DFT results

Calculations on TiSnPtSe$_6$ (P3m1) with HSE06+D3(BJ) yield a VRH shear modulus G of 30.35 GPa, a modulus of elasticity (Hill average) of 75.39 GPa, an elastic constant C$_{11}$ of 147.0 GPa, an elastic constant C$_{12}$ of 41.17 GPa, an elastic constant C$_{13}$ of 24.20 GPa and an elastic constant C$_{33}$ of 44.55 GPa.

Calculations on InGaAlN$_3$ (P3m1) with DFT-PBEsol yield a bulk modulus of 168 GPa.

Calculations on GaPbIO$_6$ (P312) ((0001) biaxial strain, ε = +0.5%) with SCAN yield a strain energy of 0.466 meV/atom and an average of the two in-plane principal stresses (tension taken as positive) of 1.396 GPa.

Experimentally, unstrained ZrN (rock-salt, Fm-3m) has a resistivity of 13.6 μΩ cm (bulk, approximate). Calculations on cubic ZrN ((110) in-plane biaxial strain of +1.6%, no out-of-plane cell relaxation) with DFT (r2SCAN) yield a resistivity ρ at 300 K of 17.1 μΩ cm.

Calculations on Ti$_2$LiSb$_3$ (P$\bar{4}$m2) (with the lattice vectors of Ti$_2$ZnSb$_3$) with DFT-PBEsol yield a resistivity ρ at 300 K of 81.9 μΩ cm.

With hybrid DFT (HSE06), we obtain for Cs$_3$KAu$_2$AsP (Pm) a calculated band gap of 1.41 eV.

With WC, we obtain for BiSbO$_3$ (Pna2$_1$) a calculated direct gap E$_g$,dir of 2.400 eV.

Calculations on NbRh$_2$Zn (I4/mmm) with hybrid DFT (HSE06) yield an elastic constant C$_{13}$ of 199.3 GPa, an elastic constant C$_{33}$ of 320.6 GPa, an elastic constant C$_{44}$ of 113.9 GPa, an isotropic Poisson ratio (VRH) of 0.326, an isotropic aggregate V$_P$ of 5.790 km s⁻¹ and a transverse wave speed c$_T$ in a polycrystalline solid of 2.939 km s⁻¹.

Calculations on rhombohedral RbLi2InCl6 (R-3, no. 148) with DFT (r2SCAN) (remark: doubtful) yield a directional harmonic mean hole mass ⟨1/m$_h$*⟩⁻¹ of 1.711 m0.

Calculations on ZrW$_2$C (P6$_3$/mmc) with DFT-PBEsol yield a bulk modulus of 222 GPa.

With hybrid DFT (HSE06), we obtain for CsNa$_2$InCl$_6$ (R3) (remark: doubtful) a directional harmonic mean hole mass ⟨1/m$_h$*⟩⁻¹ of 3.358 m0.

Calculations on CdZn$_2$S$_3$ (Cc) (under 2 GPa) with hybrid DFT (HSE06) yield an average volume per atom of 21.1 Å³ per atom.

With DFT (r2SCAN), we obtain for SrO$_2$ (C2/c) ((001) in-plane biaxial strain of -2.25%, no out-of-plane cell relaxation) a strain energy of 10.05 meV/atom and an average of the two in-plane principal stresses (tension taken as positive) of -4.563 GPa.

With hybrid DFT (HSE06), we obtain for LaNi$_2$B$_2$C (I4/mmm) a calculated band gap of 0.00 eV.

Calculations on Y$_2$SiAlC (P4/mmm) with DFT-PBEsol (remark: without LO-TO splitting) yield a highest Γ-point phonon frequency of 808 cm^-1.

With r2SCAN+D3(BJ), we obtain for HfZrTiTeO$_5$ (P1) a directional harmonic mean hole mass ⟨1/m$_h$*⟩⁻¹ of 1.190 m0.

With SCAN, we obtain for MgPbZnSe$_3$ (P3m1) a directional harmonic mean hole mass ⟨1/m$_h$*⟩⁻¹ of 0.618 m0.

Calculations on V2Ru3Ir3 (P-6m2) with DFT-PBEsol yield an elastic constant C$_{33}$ of 612.7 GPa, an elastic constant C$_{44}$ of 167.8 GPa, an isotropic Poisson ratio (VRH) of 0.272, an isotropic aggregate V$_P$ of 6.126 km s⁻¹, a transverse wave speed c$_T$ in a polycrystalline solid of 3.429 km s⁻¹ and a Θ$_D$ (elastic) of 478.2 K.

With rev-vdW-DF2, we obtain for 1T-TaSe2 (P-3m1) (-0.8% uniaxial strain along [11-20]) a lowest optical-branch frequency at the BZ center (negative for an imaginary mode) of 150.0 cm^-1.

With r2SCAN+D3(BJ)-ATM, we obtain for Ge$_3$S$_3$SeTe$_2$ (P31m) an E$_f$ of -0.09 eV atom⁻¹.

With PET-OMat-S (machine-learned potential), we obtain for Zr$_2$N$_2$Se (C2/m) an average volume per atom of 15.5 Å³ per atom.

With optB88-vdW, we obtain for MgS (P4$_2$/mnm) a lowest optical-branch frequency at the BZ center (negative for an imaginary mode) of 47.26 cm^-1.

Calculations on Ag$_2$SbS$_3$ (Imm2) with HSEsol (remark: doubtful: it relaxed to a cell whose proportions differ from the given one's by over 8%) yield a Θ$_D$ (elastic) of 204.1 K.

Calculations on Ga$_2$Al$_2$Te$_3$SSe$_2$ (P1) with DFT (r2SCAN) yield an average volume per atom of 28.7 Å³ per atom.

Experiment gives unstrained HgO (Pnma) a band gap of 2.15 eV (300 K). Calculations on montroydite (HgO) ((001) in-plane biaxial strain of +2%, no out-of-plane cell relaxation) with HISS yield a calculated band gap of 3.24 eV.

With DFT (r2SCAN), we obtain for Al$_8$AsN$_7$ (F$\bar{4}$3m) a directional harmonic mean hole mass ⟨1/m$_h$*⟩⁻¹ of 0.481 m0, a highest phonon frequency at q = 0 for the cell used in the calculation of 680.3 cm^-1 and a ΔH$_{mix}$ relative to AlAs (F$\bar{4}$3m) and AlN (F$\bar{4}$3m) of 268.5 meV/atom.

With MACE-MPA-0 (machine-learned potential), we obtain for ScAl$_4$As$_5$ (I$\bar{4}$) (remark: without LO-TO splitting) a highest Γ-point phonon frequency of 310 cm^-1.

Calculations on MgAu$_2$S$_4$ (I4$_1$/a) with PET-OMat-S (machine-learned potential) yield an E$_f$ of -0.38 eV atom⁻¹.

Calculations on WZnAl2 (I-4m2) (-2% biaxial strain in the (001) plane) with hybrid DFT (HSE06) yield an average volume per atom of 14.1 Å³ per atom.

With PET-OMat-S (machine-learned potential), we obtain for CaO2 (Cmcm) (+3% biaxial strain in the (001) plane) a strain energy of 9.649 meV/atom and an average of the two in-plane principal stresses (tension taken as positive) of 3.241 GPa.

With DFT-PBEsol, we obtain for delafossite PtCoO$_2$ ((10$\bar{1}$0) biaxial strain, ε = -1.5%) (remark: doubtful: the average over energy may be far from the value at the Fermi level itself, and can even change the other way) a density of states N(E) averaged over approximately E$_F$ ± 0.2 eV of 0.134 states/eV per atom.

Calculations on Pd$_2$CdCu$_3$ (P4/mmm) with r2SCAN+SOC yield a density of states N(E) averaged over approximately E$_F$ ± 0.2 eV of 0.278 states/eV per atom.